| Formula | Symmetry | Functional | Result |
|---|---|---|---|
| Al2TeSe | No. 187 | PET-OMat-S+D3(BJ) (machine-learned potential) | G_VRH 16.40 GPa; Hill-averaged Young's modulus 41.06 GPa; C11 80.70 GPa; C12 22.47 GPa; C13 9.88 GPa; C33 31.87 GPa |
| Ta6Co5Cu | Immm | DFT (PBEsol) | density of states within about 0.4 eV of the Fermi energy 0.988 states/eV per atom; near-EF spin polarization -0.09 %; maximum spin magnetic moment on a single atom 1.323 Bohr magnetons |